DFT results

AgAl(100) slab in C2/m, thickness t = 4.1 Å; DFT-PBEsol (remark: doubtful); density of states within about 0.2 eV of the Fermi level: 0.475 states/eV per atom